Simulation summary

the reaction CH3CCHCCH3* → CH3CCHCCH2* + H* on Al-terminated θ-CuAl2(001) precovered with 10.9 O per nm², 1.46 nm² cell
functional: optB88-vdW//rev-vdW-DF2
remark: not checked against measurements; the surface itself rearranges; the layer rearranges into a higher form than its reference, and a lower one may exist; the layer has a lower arrangement that the search missed; may include a further rebuilding of the surface
reaction energy (each species adsorbed separately): -0.61 eV

bond scission in SiH3* yielding SiH2* + H* on Si-terminated TiSi(210) (axes chosen so that b < c < a)
functional: r2SCAN+rVV10//rev-vdW-DF2
remark: not checked against measurements
reaction energy (each species adsorbed separately): 0.11 eV

amorphous WO3 with 4.1 × 10¹⁴ OH/cm² (model of W native oxide), reaction O-H* + hexyne → O-(hexyne·H)* (hexyne = 3-hexyne), surface cell area 1.46 nm²
functional: HSE06-D3(BJ)//r2SCAN+rVV10
remark: not checked against measurements; one patch of a glass that a learned potential made
reaction energy (from the separated reactants to the adsorbed products, with the surface annealed): -1.91 eV

the reaction Rh(EtCp)(CO)2* + O* → Rh(cyclo[C(CHCH3)CHCHCHCH])(CO)2* + OH* on Rh(111)
functional: optB88-vdW//rev-vdW-DF2
remark: this method puts whole depositions too far uphill; a ligand is bound by another atom than usual
reaction energy (each species adsorbed separately): -0.31 eV

phosphosilicate glass (PSG) with P:Si = 1:8 (Si32P4O74 model), reaction P-O + HCl → P-Cl + H-O of one molecule with one P-O bond, one typical site, d(P–O) = 1.56 Å, ∠P–O–Si = 144°, attacked P coordination 4 O, leaving O coordination 1 P + 1 Si
functional: rev-vdW-DF2 on r2SCAN+rVV10 geometries
remark: the same calculation in r2SCAN+rVV10 missed its lab check on reaction energies; the glass is a bond-switching model
reaction energy (from the free gas and the empty glass, negative if favourable): 0.59 eV

reaction Co(Me-amd)2* → Co(CH3NC(CH2)NCH3)(Me-amd)* + H* on Si-terminated CoSi2(111), Me-amd: N,N'-dimethylacetamidinate
functional: RPBE//rev-vdW-DF2
remark: this method puts whole depositions too far uphill
reaction energy (each species adsorbed separately): 0.05 eV

surface step TaHBr4* + H* ⟶ TaBr4* + H2* on Al3Ta(110) terminated by Al
functional: rev-vdW-DF2
remark: this method puts whole depositions too far uphill
reaction energy (each species adsorbed separately): -0.16 eV

hydroxylated α-cristobalite SiO2(101) with 4.9 single silanols per nm², reaction O-H* + O-BCl2* → (O)2BCl* + HCl (later ligand exchange; following O-H* + BCl3 → O-BCl2* + HCl; the grafted B is bonded to one O of the surface), 1.63 nm² supercell
functional: rev-vdW-DF2//r2SCAN+rVV10
remark: not checked against measurements
reaction energy (to the separated products): 0.44 eV
reaction energy (to the adsorbed products, before desorption): 0.10 eV
desorption energy of the gaseous product: 0.35 eV

reaction Ti(CH3CH(CH3)O)3(CH3C(CH3)O)* → Ti(CH3CH(CH3)O)3* + CH3C(CH3)O* on Al-terminated γ-TiAl(110)
functional: optB88-vdW//rev-vdW-DF2
remark: this method puts whole depositions too far uphill
reaction energy (each species adsorbed separately): 0.13 eV

the reaction cyclo[C(CH(CH3)2)CH2CH2C(CH3)CHCH]* → cyclo[C(CH(CH3)2)CHCH2C(CH3)CHCH]* + H* on Ru(10-15)
functional: rev-vdW-DF2
remark: not checked against measurements
reaction energy (each species adsorbed separately): -0.47 eV

reaction Ir(cyclo[CCH2CH2CHCHCH2CH2CH])* → Ir* + cyclo[CCH2CH2CHCHCH2CH2CH]* on Ir(111) precovered with 3.9 O per nm², supercell area of 1.03 nm²
functional: optB88-vdW//rev-vdW-DF2
remark: this method puts whole depositions too far uphill
reaction energy (each species adsorbed separately): 0.64 eV

the reaction CH2NHC* → CH2NC* + H* on Ni-terminated δ-Ni2Si(100) (axes b < a < c)
functional: r2SCAN+rVV10//rev-vdW-DF2
remark: not checked against measurements
reaction energy (each species adsorbed separately): -0.19 eV

Si(100)-(2×1):F with one F on each dimer atom, etch step (*Ge)SiF3 → *GeF + SiF2(g) (SiF2 leaving; once the site has reacted with 2 F2; Ge in place of two of the site's Si neighbours), 1.18 nm² supercell
functional: r2SCAN+rVV10
remark: this method missed its lab check on desorption; other bonds change too
reaction energy (to the separated products): 3.50 eV

Mo(110) with a terrace Br density of 3.6 per nm², etch step *MoBr + *Br → MoBr2(g) (the Mo is an adatom, and takes Br from the terrace), 1.12 nm² supercell
functional: rev-vdW-DF2//r2SCAN+rVV10
remark: not checked against measurements; the open-shell product is less sure
reaction energy (to the separated products): 6.23 eV
desorption energy of the gaseous product: 6.28 eV

the reaction SiCl3I* → SiCl3* + I* on Si-terminated tetragonal WSi2(112)
functional: rev-vdW-DF2
remark: not checked against measurements
reaction energy (each species adsorbed separately): -1.65 eV

cyclo[CH2CH2CH2CH2CH]* → cyclo[CH2CH2CH2CHCH]* + H* on Co/Si-terminated CoSi(100)
functional: optB88-vdW//rev-vdW-DF2
remark: not checked against measurements
reaction energy (each species adsorbed separately): 0.03 eV